First-principles data

orthorhombic Sn$_3$CuSr (#65), (131) face / RPBE (remark: on (131), N next to Sr, H to Sn and Sr) / E$_a$(NH$_3$(g) dissociative adsorption, RPBE): 1.02 eV / dissociation barrier of adsorbed NH$_3$ (RPBE): 1.59 eV / DFT-RPBE transition state energy for dissociative chemisorption of NH$_3$: 1.020 eV / RPBE dissociative adsorption energy of NH$_3$ (adjacent fragments): 0.43 eV